crystal  space group  case  functional  remark  result
CoAgAl  I4mm  +0.8% uniaxial strain along [001]  RPBE  -  calculated band gap 0.00 eV
BaSrZr2O6  Cmmm  -  r²SCAN  -  energy relative to the Pmm2 structure -3.14 meV/atom
Zr2VRu3Si3  Amm2  +3% uniaxial strain along [001]  SevenNet-0 (machine-learned potential)  -  volume 15.4 Å³ per atom
BiTaSe$_{4}$  -  sheet  PBE  -  work function 5.51 eV
Gd$_{2}$CuGa$_{3}$  P6$_{3}$/mmc  -  PBE+U  -  formation energy -0.47 eV per atom
Co2Pt3PdSi3  Amm2  -  MACE-MPA-0 (machine-learned potential)  doubtful: it relaxed to a cell whose proportions differ from the given one's by over 8%  volume 13.9 Å³ per atom
VO$_{2}$ (vanadium dioxide)  I4/m  -  HSEsol  -  net magnetic moment 0.33 μB per atom
HfSn$_{2}$N$_{4}$  Pm  -  HSE06  -  calculated band gap 1.82 eV